With MACE-MPA-0 (machine-learned potential), we obtain for TiVGe [P4/nmm] (remark: without LO-TO splitting) an ω_max(Γ) of 278 cm⁻¹.
With SevenNet-0 (machine-learned potential), we obtain for Ti3GaAl2 [C2/m] (remark: without LO-TO splitting) an ω_max(Γ) of 284 cm⁻¹.
Calculations on BaCuBiTe3 [P21/m] with PET-OMat-S+D3(BJ) (machine-learned potential) (remark: without LO-TO splitting) yield an ω_max(Γ) of 161 cm⁻¹.
With DFT (PBEsol), we obtain for BaCu2P2 [P4/nmm] (remark: without LO-TO splitting) an ω_max(Γ) of 280 cm⁻¹.
Calculations on ordered Cd0.5Zn0.5GeO3 [C2/c] with SevenNet-0 (machine-learned potential) (remark: without LO-TO splitting) yield an ω_max(Γ) of 817 cm⁻¹.
Calculations on Y5PtZn4 [P4/mmm] with PET-OMat-S (machine-learned potential) (remark: without LO-TO splitting) yield an ω_max(Γ) of 176 cm⁻¹.
Calculations on WSnS3Te [Imm2] with PET-OMAD-S (machine-learned potential) (remark: without LO-TO splitting) yield an ω_max(Γ) of 387 cm⁻¹.
Calculations on Fe3Al2Si [P63/mmc] with MACE-MPA-0 (machine-learned potential) (remark: without LO-TO splitting) yield an ω_max(Γ) of 395 cm⁻¹.
With DFT (PBEsol), we obtain for Al2CS [I-42d] (remark: without LO-TO splitting) an ω_max(Γ) of 760 cm⁻¹.
Calculations on Y3Ge2Si2 [C2/m] with DFT (PBEsol) (remark: without LO-TO splitting) yield an ω_max(Γ) of 405 cm⁻¹.
With PET-OMAD-S (machine-learned potential), we obtain for CaRhBi [Pnma] (remark: without LO-TO splitting) an ω_max(Γ) of 189 cm⁻¹.
With DFT (PBEsol), we obtain for MgSnPAs [Cc] (remark: without LO-TO splitting) an ω_max(Γ) of 349 cm⁻¹.
Calculations on HfTi2Al2 [P4/mbm] with DFT (PBEsol) (remark: without LO-TO splitting) yield an ω_max(Γ) of 441 cm⁻¹.
Calculations on TiPdNiAl [F-43m] with DFT (PBEsol) (remark: without LO-TO splitting) yield an ω_max(Γ) of 296 cm⁻¹.
Calculations on MoRu4Co [P-6m2] with PET-OMat-S (machine-learned potential) (remark: without LO-TO splitting) yield an ω_max(Γ) of 253 cm⁻¹.
Calculations on Y4AlCl5 [C2/m] with PET-MAD-S 1.6 (machine-learned potential) (remark: without LO-TO splitting) yield an ω_max(Γ) of 362 cm⁻¹.
With DFT (PBEsol), we obtain for MnNiSn [P63/mmc] (remark: without LO-TO splitting) an ω_max(Γ) of 249 cm⁻¹.
With PET-OMAD-S+D3(BJ) (machine-learned potential), we obtain for Hf4ZrSe10 [C2/m] (remark: without LO-TO splitting) an ω_max(Γ) of 237 cm⁻¹.
Calculations on ordered CdS0.8Se0.2 [R-3m] with DFT (PBEsol) (remark: without LO-TO splitting) yield an ω_max(Γ) of 264 cm⁻¹.
Calculations on BaMgAsH [P3m1] with DFT (PBEsol) (remark: without LO-TO splitting) yield an ω_max(Γ) of 848 cm⁻¹.
With DFT (PBEsol), we obtain for HgZn2S2Se [P3m1] (remark: without LO-TO splitting) an ω_max(Γ) of 323 cm⁻¹.
Calculations on Ta2Nb9 [C2/m] with DFT (PBEsol) (remark: without LO-TO splitting) yield an ω_max(Γ) of 205 cm⁻¹.
With PET-OMat-S+D3(BJ) (machine-learned potential), we obtain for W4SnS10 [Cm] (remark: without LO-TO splitting) an ω_max(Γ) of 417 cm⁻¹.
Calculations on RuCoCu2Al5 [Imm2] with PET-OMat-S (machine-learned potential) (remark: without LO-TO splitting) yield an ω_max(Γ) of 328 cm⁻¹.